DFT results

transition-state theory on rev-vdW-DF2//r2SCAN+rVV10 run on OH-terminated amorphous SiO2 (4.1 OH nm⁻²), reaction WF6 → WF5* + F* at a full inhibitor layer of bis(dimethylamino)dimethylsilane (bound by SiMe2(NMe2)2 + H* → SiC4H12N* + C2H7N; 2.1 per nm²), supercell area 1.45 nm², p_gas = 10 Pa (remark: not checked against measurements; an unconfirmed saddle; one patch of a glass that a learned potential made; the slab has a lower form; with estimated vibrations) finished: decadic logarithm of the rate coefficient in s⁻¹ for reaction out of the adsorbed state at 400 °C = -1.6
transition-state theory on ωB97M-V//r2SCAN+rVV10 run on a-Si3N4 with 4.3 NH2/nm² and 4.3 NH/nm², reaction ethanedithiol → C2H5S2* + H* (by S-H scission, opening one of the surface's Si-N bonds; ethanedithiol = 1,2-ethanedithiol), supercell area 1.16 nm², p_gas = 10 Pa (remark: r2SCAN+rVV10 missed its lab check on sticking probabilities; a lower path may exist; its edge-sharing tetrahedra may be unusually reactive; one patch of a glass that a learned potential made; the slab has a lower form; with estimated vibrations) finished: decadic logarithm of the rate coefficient in s⁻¹ for reaction out of the adsorbed state at 250 °C = 3.6